Calculated properties

r2SCAN + T-matrix and Boltzmann transport run on aluminum nitride (AlN), As_N defect, charge +2, 2 unpaired electrons, no free-carrier scattering, 1e20 defects/cm³, 300 K, relaxation-time approximation (remark: this method missed its lab check on dopants that give free carriers; the defect's scattering is probably a little low; leaves out scattering by the defect's spin or reorientation; rough, as its electronic state depends on the k-points) finished: phonon frequency at 50% cumulative lattice thermal conductivity = 6.1 THz, phonon mean free path at 50% cumulative thermal conductivity = 46 nm
HSE06 (partly with r2SCAN force constants) + T-matrix and Boltzmann transport run on 4H-silicon carbide, silicon monovacancy (V_Si), 4H polytype, quasi-cubic (k) Si site, charge +2, no free-carrier scattering, 1e20 defects/cm³, 300 K, relaxation-time approximation (remark: the same calculation in r2SCAN missed its lab check on dopants that give free carriers; the defect's scattering is probably a little low; the change in the bonds probably reaches beyond the atoms calculated; rough, as its electronic state depends on the k-points; a lower structure may have been missed; this charge state may not be the stable one) finished: phonon frequency at 50% cumulative lattice thermal conductivity = 2.4 THz, phonon mean free path at 50% cumulative thermal conductivity = 1800 nm
PBEsol (partly with r2SCAN force constants) + T-matrix and Boltzmann transport run on sapphire (alumina), oxygen monovacancy (V_O), neutral, 1e20 defects/cm³, 300 K, relaxation-time approximation (remark: the same calculation in r2SCAN missed its lab check; a lower structure may have been missed; this charge state may not be the stable one) finished: phonon frequency at 50% cumulative lattice thermal conductivity = 4.4 THz, phonon mean free path at 50% cumulative thermal conductivity = 50 nm
PBEsol (partly with r2SCAN force constants) + T-matrix and Boltzmann transport run on cubic boron arsenide in F-43m, #216, Cr_i defect, neutral, 1e20 defects/cm³, 300 K, relaxation-time approximation (remark: the same calculation in r2SCAN missed its lab check; from a small supercell, whose images affect the defect strongly) finished: phonon frequency at 50% cumulative lattice thermal conductivity = 1.7 THz, phonon mean free path at 50% cumulative thermal conductivity = 1200 nm
PBEsol (partly with r2SCAN force constants) + T-matrix and Boltzmann transport run on indium gallium zinc oxide (ZnInGaO4) in R3m, #160, Hf_Ga defect, ordered model, charge +1, no free-carrier scattering, 1e20 defects/cm³, 300 K, relaxation-time approximation (remark: the same calculation in r2SCAN missed its lab check on dopants that give free carriers; the defect's scattering is probably a little low; the real, disordered material conducts heat much less well) finished: phonon frequency at 50% cumulative lattice thermal conductivity = 1.4 THz, phonon mean free path at 50% cumulative thermal conductivity = 210 nm
HSE06 (partly with r2SCAN force constants) + T-matrix and Boltzmann transport run on monoclinic gallium oxide, N_O defect, threefold (two tetrahedral Ga neighbors) O site, charge -1, no free-carrier scattering, 1e20 defects/cm³, 300 K, relaxation-time approximation (remark: the same calculation in r2SCAN missed its lab check on dopants that give free carriers; the defect's scattering is probably a little low) finished: phonon frequency at 50% cumulative lattice thermal conductivity = 2.2 THz, phonon mean free path at 50% cumulative thermal conductivity = 77 nm
r2SCAN + T-matrix and Boltzmann transport run on beta-silicon nitride, Sb_Si defect, charge -1, Sb relaxed off the site, like an interstitial beside a vacancy, no free-carrier scattering, 1e20 defects/cm³, 300 K, relaxation-time approximation (remark: this method missed its lab check on dopants that give free carriers; the defect's scattering is probably a little low; this method makes the pure crystal's conductivity far too high) finished: phonon frequency at 50% cumulative lattice thermal conductivity = 2.7 THz, phonon mean free path at 50% cumulative thermal conductivity = 150 nm
HSE06 (partly with r2SCAN force constants) + T-matrix and Boltzmann transport run on diamond (carbon), Au_C defect, neutral, 3 unpaired electrons, 1e20 defects/cm³, 300 K, relaxation-time approximation (remark: the same calculation in r2SCAN missed its lab check; leaves out scattering by the defect's spin or reorientation; from a small supercell, whose images affect the defect strongly) finished: phonon frequency at 50% cumulative lattice thermal conductivity = 13 THz, phonon mean free path at 50% cumulative thermal conductivity = 160 nm
r2SCAN + T-matrix and Boltzmann transport run on bromellite (beryllium oxide), Ge_Be defect, neutral, 1e20 defects/cm³, 300 K, relaxation-time approximation (remark: this method missed its lab check) finished: phonon frequency at 50% cumulative lattice thermal conductivity = 11 THz, phonon mean free path at 50% cumulative thermal conductivity = 30 nm
r2SCAN + T-matrix and Boltzmann transport run on zinc-blende GaAs in F-43m, V on Ga's site, neutral, 2 unpaired electrons, 1e20 defects/cm³, 300 K, relaxation-time approximation (remark: this method missed its lab check; leaves out scattering by the defect's spin or reorientation) finished: phonon frequency at 50% cumulative lattice thermal conductivity = 1.7 THz, phonon mean free path at 50% cumulative thermal conductivity = 160 nm
HSE06 (partly with r2SCAN force constants) + T-matrix and Boltzmann transport run on aluminum arsenide (AlAs), B_Al defect, neutral, 1e20 defects/cm³, 300 K, relaxation-time approximation (remark: the same calculation in r2SCAN missed its lab check) finished: phonon frequency at 50% cumulative lattice thermal conductivity = 1.9 THz, phonon mean free path at 50% cumulative thermal conductivity = 420 nm
r2SCAN + T-matrix and Boltzmann transport run on cassiterite (tin dioxide), P_O defect, charge +5, P relaxed off the site, like an interstitial beside a vacancy, no free-carrier scattering, 1e20 defects/cm³, 300 K, relaxation-time approximation (remark: this method missed its lab check on dopants that give free carriers; the defect's scattering is probably a little low; its structure depends on the supercell's size) finished: phonon frequency at 50% cumulative lattice thermal conductivity = 2.2 THz, phonon mean free path at 50% cumulative thermal conductivity = 31 nm
HSE06 (partly with r2SCAN force constants) + T-matrix and Boltzmann transport run on boron nitride (BN) in F-43m, #216, C_B defect, charge -1, C relaxed off the site, no free-carrier scattering, 1e20 defects/cm³, 300 K, relaxation-time approximation (remark: the same calculation in r2SCAN missed its lab check on dopants that give free carriers; the defect's scattering is probably a little low) finished: phonon frequency at 50% cumulative lattice thermal conductivity = 7.0 THz, phonon mean free path at 50% cumulative thermal conductivity = 560 nm
HSE06 (partly with r2SCAN force constants) + T-matrix and Boltzmann transport run on zincblende GeSi, Mn_Ge defect, ordered model, neutral, 3 unpaired electrons, 1e20 defects/cm³, 300 K, relaxation-time approximation (remark: the same calculation in r2SCAN missed its lab check; leaves out scattering by the defect's spin or reorientation; rough, as its electronic state depends on the k-points; the real, disordered material conducts heat much less well) finished: phonon frequency at 50% cumulative lattice thermal conductivity = 2.7 THz, phonon mean free path at 50% cumulative thermal conductivity = 97 nm
HSE06 (partly with r2SCAN force constants) + T-matrix and Boltzmann transport run on zincblende boron phosphide in F-43m, #216, Be_B defect, charge -1, no free-carrier scattering, 1e20 defects/cm³, 300 K, relaxation-time approximation (remark: the same calculation in r2SCAN missed its lab check on dopants that give free carriers) finished: phonon frequency at 50% cumulative lattice thermal conductivity = 4.8 THz, phonon mean free path at 50% cumulative thermal conductivity = 740 nm
PBEsol (partly with r2SCAN force constants) + T-matrix and Boltzmann transport run on bixbyite In2O3 in Ia-3, Mg on In's site, C2-symmetric In site, charge -1, no free-carrier scattering, 1e20 defects/cm³, 300 K, relaxation-time approximation (remark: the same calculation in r2SCAN missed its lab check on dopants that give free carriers; the defect's scattering is probably a little low) finished: phonon frequency at 50% cumulative lattice thermal conductivity = 1.5 THz, phonon mean free path at 50% cumulative thermal conductivity = 120 nm
HSE06 (partly with r2SCAN force constants) + T-matrix and Boltzmann transport run on zinc oxide (ZnO), Ti_Zn defect, charge +2, no free-carrier scattering, 1e20 defects/cm³, 300 K, relaxation-time approximation (remark: the same calculation in r2SCAN missed its lab check on dopants that give free carriers; the defect's scattering is probably a little low) finished: phonon frequency at 50% cumulative lattice thermal conductivity = 1.8 THz, phonon mean free path at 50% cumulative thermal conductivity = 190 nm
r2SCAN + T-matrix and Boltzmann transport run on monoclinic ZrO2 in P21/c, B on Zr's site, charge -1, B relaxed off the site, like an interstitial beside a vacancy, no free-carrier scattering, 1e20 defects/cm³, 300 K, relaxation-time approximation (remark: this method missed its lab check on dopants that give free carriers; the defect's scattering is probably a little low; the host's anharmonic force constants fit less well than usual) finished: phonon frequency at 50% cumulative lattice thermal conductivity = 2.7 THz, phonon mean free path at 50% cumulative thermal conductivity = 20 nm
r2SCAN + T-matrix and Boltzmann transport run on magnesium oxide (MgO), Cu_i defect, charge +1, no free-carrier scattering, 1e20 defects/cm³, 300 K, relaxation-time approximation (remark: this method missed its lab check on dopants that give free carriers; the defect's scattering is probably a little low; may not be converged in the phonon mesh; rough, as an atom is too loosely held to be harmonic) finished: phonon frequency at 50% cumulative lattice thermal conductivity = 6.4 THz, phonon mean free path at 50% cumulative thermal conductivity = 24 nm
PBEsol (partly with r2SCAN force constants) + T-matrix and Boltzmann transport run on gallium nitride (GaN), Pb_Ga defect, charge +1, no free-carrier scattering, 1e20 defects/cm³, 300 K, relaxation-time approximation (remark: the same calculation in r2SCAN missed its lab check on dopants that give free carriers; the defect's scattering is probably a little low; from a small supercell, whose images affect the defect strongly) finished: phonon frequency at 50% cumulative lattice thermal conductivity = 3.3 THz, phonon mean free path at 50% cumulative thermal conductivity = 160 nm
r2SCAN + T-matrix and Boltzmann transport run on zinc-blende GaP in F-43m, V on Ga's site, neutral, 2 unpaired electrons, 1e20 defects/cm³, 300 K, relaxation-time approximation (remark: this method missed its lab check; leaves out scattering by the defect's spin or reorientation) finished: phonon frequency at 50% cumulative lattice thermal conductivity = 1.9 THz, phonon mean free path at 50% cumulative thermal conductivity = 570 nm
HSE06 (partly with r2SCAN force constants) + T-matrix and Boltzmann transport run on silicon (Si), W_Si defect, neutral, 2 unpaired electrons, 1e20 defects/cm³, 300 K, relaxation-time approximation (remark: the same calculation in r2SCAN missed its lab check; leaves out scattering by the defect's spin or reorientation; from a small supercell, whose images affect the defect strongly) finished: phonon frequency at 50% cumulative lattice thermal conductivity = 3.0 THz, phonon mean free path at 50% cumulative thermal conductivity = 98 nm